Pd2Si (space group P-62m, #189), vacancy-mediated Sc diffusion, Pd-site substitutional–vacancy pair, vacancy also on the Pd site / DFT-r2SCAN (remark: this method missed its lab check) / diffusion activation energy at constant vacancy concentration 1.10 eV
IrAl (space group Pm-3m, #221), vacancy-mediated Ti diffusion, Ir-site substitutional–vacancy pair, vacancy also on the Ir site / optB86b-vdW on r2SCAN geometries (remark: the same calculation in r2SCAN missed its lab check; an upper bound) / diffusion activation energy at constant vacancy concentration 4.48 eV
RhSi (space group Pnma, #62), vacancy-mediated Zn diffusion, Si sublattice, paired with V_Si, lattice parameters b < a < c / DFT-r2SCAN (remark: this method missed its lab check) / diffusion activation energy at constant vacancy concentration 0.61 eV
ZrC (space group Fm-3m, #225), vacancy-mediated Li diffusion, Zr-site substitutional–vacancy pair, vacancy also on the Zr site / optB86b-vdW on r2SCAN geometries (remark: the same calculation in r2SCAN missed its lab check) / diffusion activation energy at constant vacancy concentration 1.97 eV
TiTaN2 (space group I41/amd), Au migration by the vacancy mechanism, an ordered alloy, on N's site, paired with a vacancy of N / DFT-r2SCAN (remark: this method missed its lab check) / diffusion activation energy at constant vacancy concentration 2.57 eV
Mo3Al (space group Pm-3n, #223), vacancy-mediated vanadium diffusion, Mo-site substitutional–vacancy pair, vacancy also on the Mo site / DFT-r2SCAN (remark: this method missed its lab check; an upper bound) / diffusion activation energy at constant vacancy concentration 3.31 eV
Nb2N (space group P-31m), Pd migration by the vacancy mechanism, on Nb's site, paired with a vacancy of Nb / RPBE on r2SCAN geometries (remark: the same calculation in r2SCAN missed its lab check) / diffusion activation energy at constant vacancy concentration 2.73 eV
ScAl (space group Pm-3m, #221), vacancy-mediated W diffusion, Al-site substitutional–vacancy pair, vacancy also on the Al site / optB86b-vdW on r2SCAN geometries (remark: the same calculation in r2SCAN missed its lab check; the whole cell distorts, so it may depend on the cell's size; an upper bound) / diffusion activation energy at constant vacancy concentration 2.96 eV
TiC (space group Fm-3m), Ir migration by the vacancy mechanism, on Ti's site, paired with a vacancy of Ti / optB86b-vdW on r2SCAN geometries (remark: the same calculation in r2SCAN missed its lab check) / diffusion activation energy at constant vacancy concentration 5.70 eV
Ti2AlC (space group P6_3/mmc, #194), vacancy-mediated Sb diffusion, Al-site substitutional–vacancy pair, vacancy also on the Al site / PBEsol on r2SCAN geometries (remark: the same calculation in r2SCAN missed its lab check) / diffusion activation energy at constant vacancy concentration 0.69 eV
NbN (space group P-6m2), Ir migration by the vacancy mechanism, on Nb's site, paired with a vacancy of Nb / RPBE on r2SCAN geometries (remark: the same calculation in r2SCAN missed its lab check) / diffusion activation energy at constant vacancy concentration 1.83 eV
Ru2Al3 (space group I4/mmm), Ir migration by the vacancy mechanism, on Ru's site, paired with a vacancy of Ru / RPBE on r2SCAN geometries (remark: the same calculation in r2SCAN missed its lab check) / diffusion activation energy at constant vacancy concentration 3.16 eV
Ni2Si (space group Pnma, #62), vacancy-mediated Fe diffusion, Ni sublattice, paired with V_Ni, lattice parameters b < a < c / RPBE on r2SCAN geometries (remark: the same calculation in r2SCAN missed its lab check) / diffusion activation energy at constant vacancy concentration 1.07 eV
OsAl (space group Pm-3m, #221), vacancy-mediated Fe diffusion, Os-site substitutional–vacancy pair, vacancy also on the Os site / RPBE on r2SCAN geometries (remark: the same calculation in r2SCAN missed its lab check; an upper bound) / diffusion activation energy at constant vacancy concentration 2.58 eV
TiB2 (space group P6/mmm, #191), vacancy-mediated Zr diffusion, Ti-site substitutional–vacancy pair, vacancy also on the Ti site / RPBE on r2SCAN geometries (remark: the same calculation in r2SCAN missed its lab check; may not be converged with the cell's size) / diffusion activation energy at constant vacancy concentration 6.12 eV
NiSi2 (space group Fm-3m, #225), vacancy-mediated Ru diffusion, Ni-site substitutional–vacancy pair, vacancy also on the Ni site / optB86b-vdW on r2SCAN geometries (remark: the same calculation in r2SCAN missed its lab check; an upper bound) / diffusion activation energy at constant vacancy concentration 3.68 eV